Simulation summary

crystal, symmetry, case, theory, remark, hole mass (harmonic mean over directions) [m_e]
TlBi2S4Cl, C2/m, at 1.5 GPa, mBEEF, doubtful, 0.620